According to DFT (r2SCAN), Al5Ni3Hf2 [Fm-3m] has a shear elastic modulus of 64 GPa and a Young's modulus E of 167 GPa.

At the DFT (r2SCAN) level, Ga3Co2Mn [P4/mmm] shows a shear elastic modulus of 64 GPa and a Young's modulus E of 164 GPa.